Simulation summary

The etch step (*N)2(*NH)Si(OH) + H2O(g) → (*N)2Si(OH)2···*NH2 (H2O adding across the Si-N back bond (to *NH)) on β-Si3N4(0001) with OH and NH coverages of 6.0 and 6.0 nm⁻² (A_cell = 1.50 nm²) was studied in r2SCAN+rVV10 (remark: the surface is metastable, as it has a lower form), where its change in zero-point energy from the adsorbed reactant to the transition state equals -0.04 eV, its zero-point vibrational energy (ZPVE) contribution to the transition state energy relative to isolated reactants equals 0.06 eV, its ZPE correction to E_ads (before reaction) equals 0.1 eV and its zero-point energy correction to the reaction energy relative to the separated reactants equals 0.16 eV. A metal with a share of the trapped electrons at an O vacancy holding one H (charge -1; with two electrons trapped on metals) in amorphous indium zinc oxide with an atomic In:Zn ratio of 1:3 was studied in HSE06 on r2SCAN geometries (remark: such values missed their lab check, which had only other elements; a learned potential made the glass; most sites may ionize in a larger cell; some sites include a lasting rearrangement of the glass; most sites are probably less stable than at charge +1), where its absolute value of C_Q(¹¹⁵In), averaged over 5 In-occupied sites equals 213 MHz, its lowest absolute value of C_Q(¹¹⁵In) across 5 sites occupied by indium equals 176 MHz, its highest absolute value of C_Q(¹¹⁵In) across 5 sites occupied by indium equals 275 MHz and its 1σ dispersion in the magnitude of C_Q (e²qQ/h) for ¹¹⁵In over 5 indium sites equals 40 MHz. Within ωB97M-V/C-PCM//B3LYP-D4, Si–Si bond cleavage by water in the Si cluster model SiH(SiH3)(OH)-SiH3 in the aqueous phase (associative reaction in pure water with 3 more waters included explicitly) (remark: this method missed its lab check; the change with temperature is unreliable) is found to have a log10 of the Eyring rate constant per bond (s⁻¹) in pure water at 80 °C of -4.9 and a log10 of the Eyring rate constant per bond (s⁻¹) in pure water at 160 °C of -3.1. Within RPBE//rev-vdW-DF2, the reaction Ru(CH2CHCH2)2(cod)(g) + 3/2 CH3OH(g) → Ru(s) + 14/3 CH3CHCH2(g) + 3/2 CO(g) (cod: 1,5-cyclooctadiene) (remark: this method missed its lab check, putting depositions too far uphill) is found to have an electronic energy of reaction of -0.80 eV, a Gibbs free energy of reaction at 200 °C and 1 bar partial pressure of each gas of -4.74 eV, a Gibbs free energy of reaction at 300 °C and 1 bar partial pressure of each gas of -5.49 eV and a Gibbs free energy of reaction at 400 °C and 1 bar partial pressure of each gas of -6.23 eV. Within LAK on r2SCAN geometries, an O atom (bonded to 1 In and 2 Ga; 3.21 Å from the defect) at an O vacancy (charge +2; the missing O was bonded to 1 In, 1 Ga and 2 Zn; nearest metals In at 2.4 Å, Zn at 2.4 Å, Ga at 2.6 Å, Zn at 3.0 Å and Zn at 3.2 Å) in amorphous InGaZnO4 (cooled at 270 K/ps) (remark: such values missed their lab check; a learned potential made the glass) is found to have an oxygen-17 quadrupolar coupling C_Q of 4.92 MHz. Within HSE06, one absorbed water molecule (undissociated or split into a hydroxyl pair) in an amorphous oxide with cation ratio In:Ga:Zn = 1:3:6 (at a site beside a void where it rests at charge 0 as two hydroxyls, with O bonded to Ga at 1.93 Å, Zn at 2.18 Å, In at 2.28 Å, and O bonded to Zn at 2.00 Å, Zn at 2.08 Å, Ga at 2.12 Å, Fermi level at the conduction band minimum, against water vapour) (remark: a learned potential made the glass; not checked against measurements, and a related check on crystals missed; without dispersion; one site in one model) is found to have an energy required to form the defect in charge state 0 of -0.71 eV. An O atom (bonded to 2 In and 1 Ga; 3.77 Å from the defect) at interstitial H (charge +1; as a hydroxyl; nearest metals In at 2.4 Å, In at 2.6 Å, Ga at 2.6 Å, Ga at 2.6 Å and Zn at 2.7 Å) in amorphous indium gallium zinc oxide with an atomic ratio of In:Ga:Zn = 3:2:1 was studied in HSE06 on r2SCAN geometries (remark: such values missed their lab check; a learned potential made the glass), where its oxygen-17 quadrupolar coupling C_Q equals 5.42 MHz. gaseous Zn(tBu) (name: (tert-butyl)zinc) was studied in binary-encounter-Bethe (BEB) theory on Hartree-Fock orbitals with an ωB97M-V threshold (remark: not checked against measurements), where its total ionisation cross section σ_ion for 8 eV electrons equals 0.299 Å², its total ionisation cross section σ_ion for 10 eV electrons equals 0.937 Å², its total ionisation cross section σ_ion for 12 eV electrons equals 1.63 Å², its total ionisation cross section σ_ion for 15 eV electrons equals 2.93 Å², its total ionisation cross section σ_ion for 20 eV electrons equals 5.88 Å² and its total ionisation cross section σ_ion for 30 eV electrons equals 10.1 Å². Co/Os(0001) (single adatom) was studied in RPBE (remark: the same calculation in r2SCAN+rVV10 missed its lab check on barriers), where its surface migration energy by the hopping mechanism, easiest direction equals 0.301 eV. Within CCSD(T)//ωB97X-D3(BJ), the gas-phase electron–B(SiH3)Cl2 collision process yielding the B(SiH3)Cl⁺ fragment ion, a neutral Cl atom and 2 free electrons (remark: not checked against measurements) is found to have a thermochemical onset at 0 K of 11.86 eV. Within HSE06, an O vacancy with added 2 H near the interface of amorphous SiO2 on amorphous InGaZnO4 (0.3 Å into the amorphous SiO2 from interface 1) (remark: one site in one model; a nearby site is lower; a lower state of another sort isn't counted; not checked against measurements) is found to have a BE (positive if bound) vs. 2 separate interstitial H 4.1 Å into a-SiO2, EF set at the a-InGaZnO4 CBM of 2.46 eV. Within rev-vdW-DF2, Co(cyclo[CCHCHCHCH]) adsorbed on Si-terminated CoSi2(111) precovered with 2.0 Co(Cp) per nm² (slab cell with a surface area of 1.49 nm²) (remark: this method missed its lab check on clean surfaces; the clean surface's cell may differ in width) is found to have an adsorption energy difference from the bare surface (positive if weaker) of 0.28 eV. Within ωB97M-V/SMD//B3LYP-D4 with 12 explicit outer waters, [Co(HPO4)(H2O)5](aq) (octahedral, quartet, ligand bound by 1 phosphoryl O, protonated at phosphoryl O; ligand, in any protonation state: phosphate) is found to have a total IAO charge on the outer water molecules of 0.06 e. the reaction CH3C(CH3)NH2* → CH3C(CH2)NH2* + H* on Rh(111) was studied in rev-vdW-DF2 (remark: this method missed its lab check), where its barrier height from the adsorbed reactant to the transition state equals 0.57 eV. Within PBE0-D3(BJ)//ωB97X-D3(BJ), the gas-phase dissociative electron attachment e⁻ + InMe(NiPr2) → InMe + NiPr2⁻ (remark: not checked against measurements) is found to have a thermochemical onset at 0 K of 0.37 eV. adsorbed AlBr3 on Al-terminated Al3Ta(110) was studied in rev-vdW-DF2 (remark: this method missed its lab check on binding energies), where its ΔG_ads (harmonic approximation, 200 °C, 10 Pa) equals -1.13 eV, its ΔG_ads (harmonic approximation, 300 °C, 10 Pa) equals -0.87 eV and its ΔG_ads (harmonic approximation, 400 °C, 10 Pa) equals -0.61 eV. gaseous CoF(NH2) (name: amidofluorocobalt) was studied in r2SCAN-D4//ωB97X-D3(BJ) (remark: not checked against measurements; an electronic state is unsure), where its IE_v equals 9.15 eV, its E(neutral) − E(anion) with both at the neutral equilibrium geometry equals 1.36 eV and its adiabatic EA equals 1.43 eV. Within detailed balance with unit sticking on rev-vdW-DF2, I2* on Ni/Si-terminated NiSi(111) (remark: this method missed its lab check on binding energies; some starts fell apart, so it may be short-lived) is found to have a log10 k_des (s⁻¹) at 200 °C of 5.3, a log10 k_des (s⁻¹) at 300 °C of 7.0 and a log10 k_des (s⁻¹) at 400 °C of 8.1. Within RPBE ΔSCF on r2SCAN+rVV10 geometries, an N atom (bonded to 2 Si and 2 Ti of the surface) of reacted NO (split into N (on Si and Ti) and O (on Si and Ti)) on bare C54-TiSi2(001) (coverage 0.64 per nm²) (remark: its lab check passed, but had no case like this; the thin slab distorts; the surface is metastable, as it has a lower form; other products may be lower) is found to have an EB(N 1s) (EF = 0, calibrated to one experimental line) of 396.81 eV. Within transition-state theory on r2SCAN+rVV10, the reaction MoCl5 → MoCl4* + Cl* at a full inhibitor layer of pivalic acid (bound by tBuCOOH → C5H9O* + O* + ½ H2; 2.6 per nm²) on bare Mo(110) (1.54 nm² cell, gas at 10 Pa) (remark: not checked against measurements; from a constrained structure, not a true saddle; the adsorbed precursor is ionized, so this holds only at about one per cell; the inhibitors move aside, over an unknown barrier; the top may be a constrained point on the way into the layer; with estimated vibrations) is found to have an Arrhenius activation energy at 400 °C, relative to the adsorbed state of 0.12 eV, a log10 A (s⁻¹), reaction from the adsorbed state, 400 °C of 12.2, a log10 of the rate constant from the adsorbed state in s⁻¹ at 400 °C of 11.2 and a log10 of the gross forward rate per site in s⁻¹ at 400 °C, not corrected for the reverse reaction of 4.1. Within a mean-field microkinetic model on r2SCAN+rVV10//rev-vdW-DF2 (worse than guessing on published processes), thermal ALD of TaSi2 on Si-terminated TaSi2(10-12) from TaCp(CO)4, then SiCl4, then H2 (doses: 10 Pa for 2 s then 100 Pa for 10 s then 100 Pa for 10 s, with 5 s purges) (remark: this model missed its lab check; the model has no sink for the precursor's carbon, so any that stays limits growth; saturation is unsure, as dense layers rebuild the surface; no growth of TaSi2, with solid SiC favoured; that may be false, as this functional puts deposition too far uphill) is found to have a net growth per cycle (GPC) of Si at 200 °C of 0.00 atoms/nm², a net growth per cycle (GPC) of Ta at 200 °C of 0.00 atoms/nm², a net growth per cycle (GPC) of Si at 300 °C of 0.00 atoms/nm², a net growth per cycle (GPC) of Ta at 300 °C of 0.00 atoms/nm², a net growth per cycle (GPC) of Si at 400 °C of 0.00 atoms/nm² and a net growth per cycle (GPC) of Ta at 400 °C of 0.00 atoms/nm². the gas-phase ion-pair formation e⁻ + MoF5(SMe) → MoF5⁻ + SMe⁺ + e⁻ was studied in PBE0-D3(BJ)//ωB97X-D3(BJ) (remark: not checked against measurements), where its thermochemical onset at 0 K equals 7.27 eV. the gas-phase dissociative electron attachment e⁻ + HF → F⁻ + H was studied in ωB97M-V//ωB97X-D3(BJ) (remark: not checked against measurements), where its thermochemical onset at 0 K equals 2.41 eV. an adsorbed iridium cluster of 2 atoms on clean GaN(10-10) (lowest-lying isomer found, unreacted with the support) was studied in HSE06+D3(BJ)//r2SCAN+rVV10 (remark: the same calculation in r2SCAN+rVV10 missed its lab check), where its energy gain per atom on clustering of isolated adatoms (positive if clustering is favorable) equals 0.93 eV, its E_(N−1) + E1 − EN (adsorbed clusters and isolated adatom) equals 1.87 eV and its mean adsorption energy per atom relative to free atoms (positive = exothermic) equals 4.49 eV. Within r2SCAN, an In atom (bonded to 4 O; to 5 O without the defect; 3.97 Å from the defect) at an O vacancy holding one H (charge +1; as H on metal; the missing O was bonded to 1 In, 1 Ga and 2 Zn; nearest metals Zn at 2.0 Å, Zn at 2.0 Å, Ga at 2.2 Å, In at 2.9 Å and Zn at 3.1 Å) in amorphous In-Ga-Zn oxide (In:Ga:Zn = 2:1:2) (remark: not checked against measurements; a learned potential made the glass; includes a lasting rearrangement of the glass; without the cell's charged background, about 0.2 eV higher per unit of positive charge; with the core hole its sign may differ) is found to have an initial-state In 1s binding energy relative to the average for indium in the defect-free film of 0.76 eV and an In 1s binding energy shift in the initial-state approximation, relative to the same atom without the defect of 0.56 eV. Within ωB97M(2)//PBE0-D3(BJ), the gas-phase reaction SiH4 + H2S → SiH3(SH) + H2 (remark: not checked against measurements) is found to have a molar enthalpy of reaction, Δ_rH_m, at 298 K of -34.5 kJ/mol. Within r2SCAN, an In atom (bonded to 5 O; 3.42 Å from the defect) at interstitial H (charge -1; as a hydroxyl; nearest metals Zn at 2.5 Å, In at 2.6 Å, In at 2.7 Å, In at 3.4 Å and In at 3.6 Å) in amorphous indium gallium zinc oxide with an atomic ratio of In:Ga:Zn = 10:1:1 (remark: not checked against measurements; a learned potential made the glass; it may ionize in a larger cell; metals trap two of the electrons, and in HSE06 such forms are almost never as stable as charge +1; includes a lasting rearrangement of the glass; without the cell's charged background, about 0.2 eV higher per unit of positive charge; with the core hole its sign may differ) is found to have an initial-state In 1s binding energy relative to the average for indium in the defect-free film of -0.04 eV and an In 1s binding energy shift in the initial-state approximation, relative to the same atom without the defect of -0.02 eV. Within r2SCAN, interstitial Fe next to interstitial H in diamond cubic Si in Fd-3m (net spin 2 μB at charge +1 and 3 μB at charge 0, in a metastable form at charge +1) (remark: the spin is unsure; such energies were too low in their lab check) is found to have a vertical emission energy for recombination of a conduction band electron with the defect in charge state +1 of 0.65 eV and a vertical photoionization energy for hole emission from charge state +1 of 0.13 eV. An O atom (bonded to 3 In; to 4 In without the defect; 2.39 Å from the defect) at an O vacancy (charge +2; the missing O was bonded to 2 In, 1 Ga and 1 Zn; nearest metals In at 2.4 Å, In at 2.5 Å, Zn at 2.6 Å, Ga at 2.8 Å and Zn at 2.9 Å) in amorphous indium gallium zinc oxide with an atomic ratio of In:Ga:Zn = 2:1:3 was studied in r2SCAN (remark: such values missed their lab check; a learned potential made the glass), where its oxygen-17 quadrupolar coupling C_Q equals 4.93 MHz and its ηQ equals 0.54. (cyclopentadienyl)tris(dimethylamido)hafnium adsorbed on dried amorphous SiO2, with strained, exposed Si and 1.4 free OH per nm² (1.45 nm² cell) was studied in rev-vdW-DF2//r2SCAN+rVV10 (remark: not checked against measurements; one patch of a glass that a learned potential made; the adsorbed molecule has a nearly broken bond; the slab has a lower form), where its non-dissociative adsorption energy (negative if bound) equals -3.23 eV. Within r2SCAN+rVV10, a vacuum-separated ZrO2 (111) slab containing 5 cation planes and constructed from the non-centrosymmetric orthorhombic structure (space group Pca2_1) (polar axis ∥ c, biaxial strain ε = +1.5%, 1 × (OH⁻ on the +P face, H⁺ on the −P face) added per 47 Å² surface cell) (remark: not checked against measurements; sensitive to the arrangement of H; the k-mesh can miss a band edge) is found to have an electron affinity of the P+ face measured from the bulk EC of 2.52 eV and an electron affinity from the bulk CBM at the negative polar surface of 2.00 eV. Within r2SCAN, a Si dangling bond (backed by three Si) with added OH near the interface of HfO2 on Si(001) (0.6 Å below the upper HfO2/Si(001) interface (interface 1), in the Si) (remark: one site in one model; the site was built around H, so may be tight; a lower structure may be missing; not checked against measurements) is found to have a passivation reaction energy (negative if exothermic) exchanging atoms with O2 molecules and H2 molecules (Fermi level at mid-gap of Si) of -3.90 eV and a defect passivation energy with H2O as the reactant and 1/2 H2 as the byproduct (Fermi energy at the center of the silicon bandgap, negative if exothermic) of -1.42 eV.